First-principles data

## 1T-HfS2 (P-3m1, no. 164), freestanding sheet, 3-layer-thick film
MS2 results
electron affinity: 5.18 eV

## (100) Hg4CdSSe4 surface (I-4m2, no. 119), 4.3 Å thick film
vdW-DF2 results
electron affinity: 4.73 eV

## (100) PdLa2O2 surface (I4/mmm, no. 139), 7.9 Å thick film
r2SCAN meta-GGA results
electron affinity: 2.29 eV

## (110) Rb2TeSe2 surface (Cmc21, no. 36), 6.3 Å thick film
MS0 results
electron affinity: 1.92 eV

## (100) BiMnS2Br surface (C2/m, no. 12), 6.2 Å thick film
HSE06 hybrid DFT results
remark: not the ground state
electron affinity: 3.78 eV

## (010) CdUO4 surface (Cmmm, no. 65), 14.1 Å thick film
HSEsol results
electron affinity: 4.01 eV

## (010) MgCaF4 surface (C2/c, no. 15), 10.8 Å thick film
HSE06 hybrid DFT results
electron affinity: 1.94 eV

## ZnSnSeTe, neutral tin on the zinc site in a sheet, 36-atom simulation cell
DFT (PBEsol) results
remark: doubtful
electron affinity: 4.79 eV

## (110) AlSc2Y2N5 surface (C2/m, no. 12), 12.1 Å thick film
WC results
electron affinity: 1.74 eV

## (11-20) Sr2CN2F2 surface (P-3m1, no. 164), 8.0 Å thick film
DFT (PBEsol) results
electron affinity: 1.20 eV

## (010) CdMgS2 surface (Pmmn, no. 59), 13.2 Å thick film
r2SCAN meta-GGA results
electron affinity: 3.80 eV

## (010) TlRbCsSb surface (Imm2, no. 44), 12.4 Å thick film
DFT (PBEsol) results
electron affinity: 1.71 eV